Computed values

r²SCAN gives the (100) surface of CuInSn (P4/nmm) (6.7 Å film) (remark: doubtful) an average DOS within approximately ±0.2 eV of the Fermi level of 0.522 states/eV per atom.
GGA-PBEsol gives the (11-20) surface of trigonal PdAuSnBi (P3m1) (t_film = 6.4 Å) (remark: doubtful) an average DOS within approximately ±0.2 eV of the Fermi level of 0.698 states/eV per atom.
GGA-PBEsol predicts that the (001) surface of orthorhombic TiIrGe (Pnma) (t_film = 7.3 Å) has an average DOS within approximately ±0.2 eV of the Fermi level of 0.837 states/eV per atom.
GGA-PBEsol gives the (010) surface of orthorhombic WMo2Ge6 (Immm) (t_film = 16.4 Å) an average DOS within approximately ±0.2 eV of the Fermi level of 0.568 states/eV per atom.
HSEsol predicts that the (100) surface of orthorhombic Ba2AuSe (Pmmn) (t_film = 9.1 Å) has an average DOS within approximately ±0.2 eV of the Fermi level of 0.502 states/eV per atom.
GGA-PBEsol predicts that the (010) surface of orthorhombic In2Al (Fddd) (t_film = 4.8 Å) has an average DOS within approximately ±0.2 eV of the Fermi level of 0.563 states/eV per atom.
HSE predicts that tetragonal CaPt3P (I4mm) has an average DOS within approximately ±0.2 eV of the Fermi level of 0.504 states/eV per atom.
r²SCAN gives the (010) surface of orthorhombic Fe4Co (Fmmm) (t_film = 7.9 Å) (remark: doubtful: two programs disagree under PBEsol) an average DOS within approximately ±0.2 eV of the Fermi level of 0.731 states/eV per atom and a spin polarisation in the vicinity of the Fermi level of -61.88 %.